Simulation summary

1. IrRhHf2 (Fm-3m): Meep, on r2SCAN dense-line contrast of the mask 96.2 %, mask's best-focus shift between two pitches 5.1 nm
2. Be3Hg2Se3 (Pmm2): Meep, on r2SCAN+rVV10 dense-line contrast of the mask 99.5 %, mask's best-focus shift between two pitches 11.7 nm
3. Al2Ni4MnGe (R-3m): Meep, on r2SCAN dense-line contrast of the mask 94.9 %, mask's best-focus shift between two pitches 6.2 nm
4. W2Ta2TiN3 (I4/mmm): Meep, on r2SCAN dense-line contrast of the mask 95.3 %, mask's best-focus shift between two pitches 5.0 nm
5. NiWB2 (Pnma): Meep, on r2SCAN dense-line contrast of the mask 96.6 %, mask's best-focus shift between two pitches 5.5 nm
6. Hg2Dy (P6/mmm): Meep, on r2SCAN dense-line contrast of the mask 94.0 %, mask's best-focus shift between two pitches 17.5 nm
7. W2ScB4 (Immm): Meep, on r2SCAN dense-line contrast of the mask 94.4 %, mask's best-focus shift between two pitches 6.7 nm
8. In4Hg2P5Se (Cm): Meep, on r2SCAN+rVV10 dense-line contrast of the mask 92.9 %, mask's best-focus shift between two pitches 8.9 nm
9. Ir3LaB2 (P6/mmm): Meep, on r2SCAN dense-line contrast of the mask 97.2 %, mask's best-focus shift between two pitches 5.5 nm
10. AlW2B2 (P4/mbm): Meep, on r2SCAN+rVV10 dense-line contrast of the mask 98.1 %, mask's best-focus shift between two pitches 5.6 nm
11. Y2Os3Cu (R-3m): Meep, on r2SCAN dense-line contrast of the mask 93.9 %, mask's best-focus shift between two pitches 8.3 nm
12. NiMn3Nb2 (P6_3/mmc): Meep, on r2SCAN dense-line contrast of the mask 92.0 %, mask's best-focus shift between two pitches 13.3 nm
13. SnIrHf (P-62m): Meep, on r2SCAN dense-line contrast of the mask 94.1 %, mask's best-focus shift between two pitches 6.5 nm
14. fluorite-type nickel disilicide: Meep, on r2SCAN dense-line contrast of the mask 92.8 %, mask's best-focus shift between two pitches 7.0 nm
15. AlYB4 (Pbam): Meep, on r2SCAN+rVV10 dense-line contrast of the mask 96.3 %, mask's best-focus shift between two pitches 5.6 nm
16. Sn2Th2YS3 (I4/mmm): Meep, on r2SCAN+rVV10 dense-line contrast of the mask 96.3 %, mask's best-focus shift between two pitches 5.9 nm
17. HfTa2Sb (Cmcm): Meep, on r2SCAN+rVV10 dense-line contrast of the mask 92.8 %, mask's best-focus shift between two pitches 7.5 nm
18. Os4PrB4 (P4_2/n): Meep, on r2SCAN dense-line contrast of the mask 96.1 %, mask's best-focus shift between two pitches 5.9 nm
19. Al3Ni4Mn (Im-3m): Meep, on r2SCAN dense-line contrast of the mask 95.4 %, mask's best-focus shift between two pitches 6.2 nm
20. AlB2 (aluminum diboride) (I4_1/amd): Meep, on r2SCAN dense-line contrast of the mask 94.5 %, mask's best-focus shift between two pitches 4.7 nm